Calculated properties

Calculations on WMo₂N₃ [C2/m] (C2/m order with 33% unlike pairs) with PBEsol yield a density of states N(E) averaged over approximately EF ± 0.4 eV of 0.452 states/eV per atom.
With PBEsol, we obtain for ordered RuGe₀.₂₅Si₀.₇₅ [R3] (-1.2% uniaxial strain along [0001]) a strain-induced change in total energy of 2.048 meV/atom and a σ_uniaxial (tensile > 0) of -4.075 GPa.